formula & case & functional & remark & result \\
\hline
a-InGaZnO (In:Ga:Zn = 3:1:2) & mean spectrum of 32 random O atoms, defect-free, 1 eV broadening, energy scale calibrated to ZnO's measured peak & LAK with a full core hole on r2SCAN geometries & not checked against measurements; a learned potential made the glass & O K-edge XAS cross section at the maximum of the sole peak 0.88 Mb \\
amorphous InGaZnO4 generated with a cooling rate of 270 K/ps & O atom (of a hydroxyl; neighbours Zn at 2.08 Å (which has 5 O), Zn at 2.11 Å (4 O), In at 2.19 Å (5 O); H at 0.975 Å; 0.98 Å from the defect) at interstitial H (charge +1; as a hydroxyl; nearest metals Zn at 2.5 Å, Zn at 2.5 Å, In at 2.7 Å, Ga at 3.0 Å and Ga at 3.0 Å), 1 eV broadening, energy scale calibrated to ZnO's measured peak & r2SCAN with a full core hole & not checked against measurements; a learned potential made the glass & absolute height of the 1st of 3 peaks in the oxygen K-edge absorption spectrum 1.57 Mb; O K-edge XANES peak height (absolute cross section, 2nd of 3 peaks) 1.05 Mb; σ_abs at the 3rd of 3 O K-edge peaks 0.64 Mb \\
a-InGaZnO (In:Ga:Zn = 3:1:1) & O atom (neighbours In at 2.07 Å (which has 5 O), In at 2.07 Å (5 O), In at 2.08 Å (6 O)), defect-free, quenched sample 2, 1 eV broadening, energy scale calibrated to ZnO's measured peak & r2SCAN with half a core hole & not checked against measurements; a learned potential made the glass & absolute height of the 1st of 2 peaks in the oxygen K-edge absorption spectrum 1.11 Mb; O K-edge XANES peak height (absolute cross section, 2nd of 2 peaks) 0.80 Mb \\
amorphous In-Ga-Zn oxide (In:Ga:Zn = 1:1:4) & O atom (neighbours Ga at 1.86 Å (which has 4 O), Zn at 1.90 Å (4 O), Zn at 1.96 Å (4 O), Zn at 2.09 Å (5 O)), defect-free, quenched sample 1, 1 eV broadening, energy scale calibrated to ZnO's measured peak & r2SCAN with a full core hole & not checked against measurements; a learned potential made the glass & absolute height of the 1st of 3 peaks in the oxygen K-edge absorption spectrum 1.22 Mb; O K-edge XANES peak height (absolute cross section, 2nd of 3 peaks) 1.18 Mb; σ_abs at the 3rd of 3 O K-edge peaks 0.34 Mb \\
a-InGaZnO (In:Ga:Zn = 2:1:1) & O atom (neighbours Ga at 1.81 Å (which has 4 O), Zn at 1.93 Å (4 O), In at 2.12 Å (6 O)), defect-free, quenched sample 4, rearranged to a lower form, 1 eV broadening, energy scale calibrated to ZnO's measured peak & r2SCAN with half a core hole & not checked against measurements; a learned potential made the glass & O K-edge XAS cross section at the maximum of the sole peak 1.13 Mb \\
a-InGaZnO (In:Ga:Zn = 1:3:2) & O atom (neighbours Ga at 1.96 Å (which has 5 O), Zn at 1.97 Å (4 O), Zn at 1.98 Å (5 O), Zn at 2.06 Å (4 O); 3.55 Å from the defect) at an O vacancy (charge 0; the missing O was bonded to 1 In, 1 Ga and 2 Zn; nearest metals Ga at 1.4 Å, Zn at 1.4 Å, In at 2.5 Å, Zn at 2.7 Å and Zn at 3.4 Å), 1 eV broadening, energy scale calibrated to ZnO's measured peak & r2SCAN with a full core hole & not checked against measurements; a learned potential made the glass & absolute height of the 1st of 2 peaks in the oxygen K-edge absorption spectrum 1.02 Mb; O K-edge XANES peak height (absolute cross section, 2nd of 2 peaks) 0.81 Mb \\
a-InGaZnO (In:Ga:Zn = 1:1:2) & O atom (neighbours Zn at 1.88 Å (which has 4 O), In at 2.13 Å (5 O), In at 2.26 Å (6 O), In at 2.48 Å (6 O)), defect-free, quenched sample 2, 1 eV broadening, energy scale calibrated to ZnO's measured peak & r2SCAN with half a core hole & not checked against measurements; a learned potential made the glass & absolute height of the 1st of 4 peaks in the oxygen K-edge absorption spectrum 0.94 Mb; O K-edge XANES peak height (absolute cross section, 2nd of 4 peaks) 0.87 Mb; σ_abs at the 3rd of 4 O K-edge peaks 0.74 Mb; O K-edge absorption cross section at the 4th of 4 peaks 0.47 Mb \\
amorphous Ga2O3 (a-Ga2O3) & O atom (neighbours Ga at 1.82 Å (which has 4 O), Ga at 1.87 Å (5 O), Ga at 1.94 Å (5 O); 3.14 Å from the defect) at an O vacancy (charge +2; the missing O was bonded to 3 Ga; nearest metals Ga at 1.8 Å, Ga at 2.2 Å, Ga at 2.4 Å, Ga at 2.4 Å and Ga at 3.2 Å), 1 eV broadening, energy scale calibrated to ZnO's measured peak & r2SCAN with half a core hole & not checked against measurements; a learned potential made the glass; includes a lasting rearrangement of the glass & absolute height of the 1st of 3 peaks in the oxygen K-edge absorption spectrum 1.12 Mb; O K-edge XANES peak height (absolute cross section, 2nd of 3 peaks) 0.70 Mb; σ_abs at the 3rd of 3 O K-edge peaks 0.64 Mb \\
a-InGaZnO (In:Ga:Zn = 2:1:2) & mean spectrum of 32 random O atoms, defect-free, 1 eV broadening, energy scale calibrated to ZnO's measured peak & r2SCAN with a full core hole & not checked against measurements; a learned potential made the glass & O K-edge XAS cross section at the maximum of the sole peak 0.94 Mb \\
amorphous In2O3 (a-In2O3) & O atom (of a hydroxyl; neighbours In at 2.23 Å (which has 6 O), In at 2.28 Å (6 O), In at 2.29 Å (6 O); H at 0.986 Å; 0.99 Å from the defect) at interstitial H (charge +1; as a hydroxyl; nearest metals In at 2.9 Å, In at 2.9 Å, In at 2.9 Å, In at 3.1 Å and In at 3.1 Å), 1 eV broadening, energy scale calibrated to ZnO's measured peak & r2SCAN with half a core hole & not checked against measurements; a learned potential made the glass & absolute height of the 1st of 2 peaks in the oxygen K-edge absorption spectrum 0.96 Mb; O K-edge XANES peak height (absolute cross section, 2nd of 2 peaks) 1.28 Mb \\
a-InGaZnO (In:Ga:Zn = 4:2:3) & mean spectrum of 32 random O atoms, defect-free, 1 eV broadening, energy scale calibrated to ZnO's measured peak & LAK with a full core hole on r2SCAN geometries & not checked against measurements; a learned potential made the glass & O K-edge XAS cross section at the maximum of the sole peak 0.85 Mb \\
a-InGaZnO (In:Ga:Zn = 5:1:3) & O atom (neighbours Ga at 1.85 Å (which has 4 O), Zn at 1.97 Å (4 O), In at 2.11 Å (5 O), Zn at 2.46 Å (3 O); 3.19 Å from the defect) at an O vacancy (charge 0; the missing O was bonded to 2 In and 2 Zn; nearest metals Zn at 1.7 Å, Zn at 1.8 Å, In at 2.4 Å, In at 2.7 Å and Zn at 2.7 Å), 1 eV broadening, energy scale calibrated to ZnO's measured peak & r2SCAN with a full core hole & not checked against measurements; a learned potential made the glass & O K-edge XAS cross section at the maximum of the sole peak 1.20 Mb \\
a-InGaZnO (In:Ga:Zn = 1:3:6) & O atom (of a hydroxyl; neighbours Ga at 1.89 Å (which has 4 O), Zn at 2.00 Å (4 O); H at 0.969 Å; 0.97 Å from the defect) at interstitial H (charge +1; as a hydroxyl; nearest metals Ga at 2.4 Å, Zn at 2.4 Å, Ga at 2.6 Å, In at 2.9 Å and Ga at 3.1 Å), 1 eV broadening, energy scale calibrated to ZnO's measured peak & r2SCAN with half a core hole & not checked against measurements; a learned potential made the glass & absolute height of the 1st of 2 peaks in the oxygen K-edge absorption spectrum 1.10 Mb; O K-edge XANES peak height (absolute cross section, 2nd of 2 peaks) 1.47 Mb \\
amorphous In-Ga oxide (In:Ga = 1:1) & O atom (neighbours Ga at 1.81 Å (which has 4 O), In at 2.12 Å (5 O), In at 2.12 Å (6 O)), defect-free, quenched sample 2, rearranged to a lower form, 1 eV broadening, energy scale calibrated to ZnO's measured peak & r2SCAN with half a core hole & not checked against measurements; a learned potential made the glass & absolute height of the 1st of 4 peaks in the oxygen K-edge absorption spectrum 0.90 Mb; O K-edge XANES peak height (absolute cross section, 2nd of 4 peaks) 1.08 Mb; σ_abs at the 3rd of 4 O K-edge peaks 0.49 Mb; O K-edge absorption cross section at the 4th of 4 peaks 0.51 Mb \\